DFT results

r2SCAN+rVV10 predicts that TiMo2TaO8 [Pmm2] has a theoretical band gap of 0.00 eV.

DFT-r2SCAN gives Ta2S5 [Pbam] a theoretical band gap of 0.63 eV.

DFT (LDA) gives Ba3ZrTi2O9 [Pmm2] (+2.4% biaxial strain in the (001) plane) a theoretical band gap of 1.97 eV.

DFT (LDA) gives TiVO4 [I-4m2] (+3.6% uniaxial strain along [001]) a theoretical band gap of 0.00 eV.

r2SCAN+D3(BJ) gives WMo3S4Te4 [Pm] a theoretical band gap of 0.00 eV.

HSE06@PBE gives BaHgO2 [R-3m] (+2.4% uniaxial strain along [1-100], other dimensions held) a theoretical band gap of 3.80 eV.

DFT-HSE06 gives ZnSnO2 [Pm] a theoretical band gap of 2.13 eV.

LAK predicts that Ta2RuIrO8 [Cmmm] has a theoretical band gap of 0.00 eV.

GW (G₀W₀@PBE) predicts that ZnTe [F-43m] (+0.8% biaxial strain in the (001) plane) has a theoretical band gap of 2.18 eV. As measured, unstrained ZnTe (zinc blende, F-43m) has a band gap of 2.25 eV.

DFT-PBE gives yttrium orthoscandate (YScO3) [P6_3/mmc] a theoretical band gap of 3.25 eV. In experiments on YScO3 (amorphous), the band gap is 6.0 eV (film).

DFT-PBE predicts that ZrTi3O8 [Cm] (+3% uniaxial strain along [100]) has a theoretical band gap of 2.43 eV.

PBE0 gives SnGeTe2 [Cm] (+2.25% biaxial strain in the (001) plane) a theoretical band gap of 0.95 eV.